DFT results

compound  system  functional  remark  result
non-polar orthorhombic (Pbcn) HfO2 with Al on 9.38% of the cation sites and V on 9.38% of the cation sites  stress-free, one quasi-random Hf26Al3V3O64 cell  DFT-LDA  not checked against measurements  energy above the polar orthorhombic phase (Pca2_1) 33.0 meV per formula unit
amorphous ternary oxide containing gallium and zinc in a mole ratio of 5 to 1  O atom (bonded to 3 Ga; 3.19 Å from the defect) at two interstitial H from a split H2 (charge 0; as one H on metal and a hydroxyl; the metals nearest to either H are Ga at 1.6 Å, Ga at 2.4 Å, Ga at 2.5 Å, Zn at 2.8 Å and Ga at 3.0 Å)  DFT (r2SCAN)  not checked against measurements; a learned potential made the glass; with the core hole its sign may differ  initial-state O 1s core-level binding energy shift relative to the O average in the defect-free film 0.01 eV; defect-induced initial-state shift in the O 1s binding energy of the same atom 0.05 eV
the reaction Si2H6* → 2 SiH3* on Mo(321) precovered with 10.8 F per nm²  1.11 nm² cell  rev-vdW-DF2  this method missed its lab check on clean surfaces' barriers; the layer rearranges into a higher form than its reference, and a lower one may exist; the barrier may be too low, as DFT didn't follow the whole path  reverse E_a relative to isolated adsorbed products 1.10 eV; transition-state level on the energy profile, with the gas-phase reactant as zero -0.58 eV
hydroxylated monoclinic HfO2(-111) with terminal and bridging OH densities of 2.3 and 2.3 nm⁻² respectively  band of the Hf-N stretch of NH bonded to C and Hf (mixed with the skeletal bend at C bonded to two C and N; skeletal bend at Hf bonded to N and six O; the lower in wavenumber of 2 such; one mode per cell) at the reacting site after the step OH* + aniline → NHPh* + H2O, supercell cross-section 1.3 nm²  rev-vdW-DF2  not checked against measurements; the product may have lower forms; less sure, as it couples to atoms that were held  out-of-plane IR intensity per cell 8.0 km/mol